Al$_7$Cu (11$\bar{2}$0) in R$\bar{3}$m (7.1 Å film) was studied in PBE, where its workfunction equals 4.0 eV.

PbGe$_3$STe$_3$ in Pm was studied in rev-vdW-DF2, where its atomic volume equals 28 Å^3/atom.

The point defect Zn$_{Fe}$ in bcc iron in Im$\bar{3}$m (3.12% Zn) was studied in PBEsol, where its electronic DOS in a window of about ±0.4 eV centered on the Fermi energy equals 0.950 states/eV per atom, its spin polarization ratio near the Fermi energy equals 28.78 %, its M$_{tot}$ per cell equals 64.79 μ_B and its highest spin magnetic moment among all atomic sites equals 2.148 μ_B.

Sb substituting for Mo (site 2 of 2) in ZrNbMo2S8 in P3m1 (1 in 6) was studied in GFN1-xTB (tight binding) (remark: doubtful: it relaxed to a cell whose proportions differ from the given one's by over 8%), where its electronic DOS in a window of about ±0.4 eV centered on the Fermi energy equals 0.509 states/eV per atom.

Within rev-vdW-DF2, the point defect Ti$_{Mo}$[0] (site 1 of 2) in Mo$_2$TiWTe$_8$ in Pmm2 (24-atom cell) is found to have an electronic DOS in a window of about ±0.4 eV centered on the Fermi energy of 0.656 states/eV per atom.

Within WC, NiPt$_2$Pd (110) in Pmmm (8.9 Å film) (remark: doubtful: it includes the strain energy of another functional's geometry) is found to have a specific surface energy of 1.8 J/m2.

Within r2SCAN, the point defect Vac$_{C}$[0] (site 2 of 6) in VNbTa$_2$Ti$_2$C$_6$ in Amm2 (24-atom cell) is found to have an electronic DOS in a window of about ±0.4 eV centered on the Fermi energy of 0.352 states/eV per atom.

Within WC, Nb substituting for W (site 2 of 3) in WMoSi4 in P2 (1 in 6) is found to have a calculated HOMO-LUMO gap of 0.000 eV.

Within HSE06@PBE, alpha-PbO2-type germanium dioxide (100) in Pbcn (8.6 Å film) is found to have an ionization potential of 9.7 eV.

Within PBE, zinc oxide in R3m (under +1% of biaxial strain in the (111) plane) is found to have an a of 3.299 angstrom and a unit-cell parameter c of 7.935 angstrom.

Mg6SeSTe4 in C2/m was studied in PBEsol, where its bulk modulus equals 55 GPa.

Within AM05, ordered Ge$_{0.4}$Si$_{0.6}$ in C2/m is found to have a calculated widest DOS gap near the Fermi level E$_F$ of 0.459 eV and a calculated HOMO-LUMO gap of 0.459 eV.

The (110) surface of rock-salt TiN in Fm-3m (9.0 Å film) was studied in LDA (remark: doubtful: it includes the strain energy of another functional's geometry), where its specific surface energy equals 3.3 J/m2.

A 2D slab of GaInSSe in R3m (4 layers) was studied in HSE06@PBE (remark: doubtful), where its ionization potential equals 4.9 eV.

The (110) surface of TiVCN in P4/mmm (10.4 Å film) was studied in PBEsol, where its workfunction equals 3.8 eV.

The (0001) surface of β-Ge3N4 in P63/m (7.7 Å film) was studied in PBE, where its ionization potential equals 5.9 eV.